Computed values

1. hexagonal Zr₃Rh₂AuAl₃ (P6̄2m, No. 189): hybrid DFT (HSE06) calculated band gap 0.00 eV
2. monoclinic Co₄Ge₆SnSi (Cm, No. 8): DFT (r2SCAN) density 7.816 g/cm³, mean distance to the nearest neighbour 2.430 Å, lattice constant a 5.657 Å, lattice constant b 10.87 Å, lattice constant c 5.655 Å, β of the conventional cell 91.45 °
3. NbWMo2 (Immm), (100) surface, 6.3 Å film: r2SCAN+SOC surface energy 3.61 J/m2
4. wolframite-type FeVO4 (P2/c): PET-OMat-S (machine-learned potential) (remark: not the ground state) lowest optical phonon at the zone centre (negative if imaginary) 126.2 cm⁻¹